Calculated properties

HSE06 hybrid DFT predicts that cristobalite-type boron arsenate has a ΔE for O2 release of 2.71 eV per molecule and a first-step weight loss due to O2 release of 10.7 %.
r²SCAN+U predicts that Pb8Ti8O23 in Pm (remark: the crystal is unstable) has a ΔE for O2 release of 4.39 eV per molecule.
r2SCAN meta-GGA predicts that Ba2SrWO6 in C2/m (species: O2) has a ΔE for O2 release of 8.67 eV per molecule and a first-step weight loss due to O2 release of 7.5 %.
r2SCAN meta-GGA gives MnIrO4 in Cmmm (remark: the crystal is unstable) a ΔE for O2 release of 2.64 eV per molecule.
r²SCAN+U predicts that monoclinic trinickel bis(arsenate) (species: O2) has a ΔE for O2 release of 3.73 eV per molecule and a first-step weight loss due to O2 release of 4.0 %.
r²SCAN+U gives double perovskite barium manganese tungstate a ΔE for O2 release of 8.20 eV per molecule and a first-step weight loss due to O2 release of 7.9 %.
r2SCAN meta-GGA gives Ag6GeO4(SO4) in I41/amd a ΔE for O2 release of 1.02 eV per molecule and a first-step weight loss due to O2 release of 1.5 %.
r²SCAN+U gives BiTiNbO6 in P1 (remark: the crystal is unstable) a ΔE for O2 release of 5.10 eV per molecule.